orthorhombic Tc2NiRu in Cmcm, no. 63
functional: DFT (r2SCAN)
formation enthalpy: -0.08 eV per atom

MgGe(SO4)3 in R3c
functional: DFT (r2SCAN)
formation enthalpy: -1.66 eV per atom

tetragonal FeCoBe2 in I4/mmm, no. 139
functional: DFT (r2SCAN)
formation enthalpy: -0.10 eV per atom

monoclinic K6MnSb5S12 in C2, no. 5
functional: r2SCAN+rVV10
formation enthalpy: -0.90 eV per atom

trigonal Mn3Ru5OsSn3 in P3m1, no. 156
functional: DFT (r2SCAN)
formation enthalpy: -0.16 eV per atom

monoclinic MgGa2I8 in C2/m, no. 12
functional: r2SCAN+rVV10
formation enthalpy: -0.72 eV per atom

rhombohedral NaAc3CdO6 in R-3c, no. 167
functional: DFT (r2SCAN)
formation enthalpy: -2.88 eV per atom

tetragonal BaCu2O2 in I41/amd, no. 141
functional: hybrid DFT (HSE06)
formation enthalpy: -1.42 eV per atom

rhombohedral Sr3Ca4Cd4Sb4Te5 in R-3m, no. 166
functional: r2SCAN+rVV10
formation enthalpy: -1.28 eV per atom

tetragonal Co8Ni8Ga16H in I4mm, no. 107, spin polarization neglected
functional: DFT (r2SCAN)
formation enthalpy: -0.19 eV per atom

monoclinic La27As22Te7 in C2/m, no. 12
functional: r2SCAN+rVV10
formation enthalpy: -1.82 eV per atom

monoclinic CsY3Ga2Te4 in P2/m, no. 10
functional: r2SCAN+rVV10
formation enthalpy: -1.25 eV per atom

Zr4SeS in P4mm
functional: DFT (r2SCAN)
formation enthalpy: -1.07 eV per atom

monoclinic Na2BeSiSe4 in C2, no. 5
functional: DFT (r2SCAN)
formation enthalpy: -0.97 eV per atom

tetragonal HoScSe in P4/nmm, no. 129
functional: DFT (r2SCAN)
formation enthalpy: -1.32 eV per atom

monoclinic NaSr7Zn8O16 in Cm, no. 8
functional: DFT (r2SCAN)
formation enthalpy: -2.19 eV per atom

monoclinic iron(III) niobate (FeNbO4) in C2/m, no. 12
functional: r2SCAN+U
formation enthalpy: -2.47 eV per atom

triclinic Ba3Ga4O9 in P-1, no. 2
functional: hybrid DFT (HSE06)
formation enthalpy: -2.40 eV per atom

cubic Sc16Pt48B in Fm-3m, no. 225, spin polarization neglected
functional: DFT (r2SCAN)
formation enthalpy: -1.12 eV per atom

C-type scandium oxide, spin polarization neglected
functional: DFT (r2SCAN)
formation enthalpy: -3.86 eV per atom
experiment: Sc2O3 (cubic, Ia-3): formation enthalpy = -1909 kJ/mol

trigonal Si3O3(PO4)2 in P-3c1, no. 165
functional: r2SCAN+rVV10
formation enthalpy: -2.72 eV per atom

orthorhombic NdCo2Al in Pmma, no. 51
functional: DFT (r2SCAN)
formation enthalpy: -0.23 eV per atom

GaSiAsS in R3m
functional: HSE06+D3
formation enthalpy: -0.41 eV per atom

tetragonal ZrCuSi2 in P4/nmm, no. 129
functional: DFT (r2SCAN)
formation enthalpy: -0.54 eV per atom

Ca2Pd2Sb in Fdd2
functional: DFT (r2SCAN)
formation enthalpy: -0.87 eV per atom

trigonal Lu2MoO6 in P321, no. 150
functional: r2SCAN+U
formation enthalpy: -3.10 eV per atom

rhombohedral aluminum chromate (Al2Cr3O12) in R-3, no. 148
functional: DFT (r2SCAN)
formation enthalpy: -2.20 eV per atom

Mg13Ni4VO18 in P4/nmm
functional: r2SCAN+U
formation enthalpy: -2.60 eV per atom

LuY2PtC in C2/m
functional: DFT (r2SCAN)
formation enthalpy: -0.77 eV per atom

cubic Li2ZnMn3O8 in P213, no. 198
functional: DFT (r2SCAN)
formation enthalpy: -2.11 eV per atom

ZnBeSi2N4 in Pmc21
functional: hybrid DFT (HSE06)
formation enthalpy: -1.03 eV per atom

Ti2Ta3W2N8 in P-6m2
functional: DFT (r2SCAN)
formation enthalpy: -1.10 eV per atom